DFT results

PSG with a 1:8 P:Si atomic ratio (modeled as Si32P4O74), reaction P-O + HCl → P-Cl + H-O of one molecule with one P-O bond, one typical site, bond length 1.57 Å, attacked P bound to 4 O, leaving O bound to 1 P and 1 Si with a bond angle of 122°, in the transition state
functional: r²SCAN+rVV10
remark: the glass is a bond-switching model
Bader charge of the attacked P: 3.49 e
Bader charge of the leaving O: -1.46 e
Bader charge of the molecule's Cl: -0.60 e
Bader charge of the transferred H: 0.66 e

borophosphosilicate glass (BPSG) with 3 B and 2 P atoms per 14 Si atoms (Si28B6P4O75 cell), reaction P=O + H2O → P(OH)-OH of one molecule with one P=O bond, at one 1.45 Å bond picked as typical, with the attacked P bonded to O at 1.45, O at 1.57, O at 1.57 and O at 1.58 Å, and the double bond's O to P at 1.45 Å, the 2nd of 2 such, at the transition state
functional: r²SCAN+rVV10
remark: the glass is a bond-switching model
Bader charge of the attacked P: 3.72 e
Bader charge of the double bond's O: -1.41 e
Bader charge of the molecule's O: -1.25 e
Bader charge of the transferred H: 0.64 e